Computed values

compound  case  method  remark  result
Cu on Ga's site with added H near the interface of amorphous SiO2 on amorphous InGaZnO4  2.8 Å into the amorphous InGaZnO4 from interface 1  HSE06 hybrid DFT  one site in one model; the glass itself may hold the carrier; involves a charge at which the stack's own anions bond to each other; not checked against measurements  transition level above valence band of amorphous InGaZnO4 (+2/0) 0.98 eV
Mg-on-Ga substitutional defect near the amorphous Al₂O₃/amorphous InGaZnO₄ heterointerface  within a-InGaZnO₄, 0.2 Å beyond interface 2, first shell of 5 O  HISS  one site in one model; a metastable level in HSE06; involves a charge at which the stack's own anions bond to each other; the same calculation in HSE06 missed its lab check  transition level above valence band of amorphous InGaZnO4 (+1/0) 2.53 eV
oxygen vacancy (V_O) with adjacent aluminum-for-hafnium substitution (2 Al for 2 Hf) near the interface of amorphous InGaZnO₄ with amorphous HfO₂  5.7 Å into the a-HfO₂ from interface 1  TASK  one site in one model; the glass itself may hold the carrier; the defect moves or rebonds away from this site; includes a wider rearrangement of the stack; involves a charge at which the stack's own anions bond to each other; the same calculation in HSE06 missed its lab check  transition level above valence band of amorphous InGaZnO4 (+4/+3) 0.35 eV